Calculated properties

## Hf<sub>0.5</sub>Zr<sub>0.5</sub>O<sub>2</sub> in the tetragonal P42/nmc structure with Al replacing 6.25% of the cations, charge-balanced by vacancies on 1.56% of the O sites, epitaxially strained to the (001) plane of the polar phase at 0% biaxial strain, in its own lowest-energy orientation, single Hf<sub>15</sub>Zr<sub>15</sub>Al<sub>2</sub>O<sub>63</sub> SQS
LDA results
remark: not checked against measurements; the tetragonal cell is distorted, and is tetragonal only on average
shortest lattice parameter of the pseudocubic cell: 4.977 Å
intermediate pseudocubic lattice constant: 5.006 Å
longest pseudocubic lattice constant: 5.179 Å

## antipolar orthorhombic (Pbca) HfO2, clamped to the polar phase's (001) plane at +2% biaxial strain, in its own lowest orientation
PBEsol results
remark: not checked against measurements
shortest lattice parameter of the pseudocubic cell: 4.914 Å
intermediate pseudocubic lattice constant: 5.118 Å
longest pseudocubic lattice constant: 5.333 Å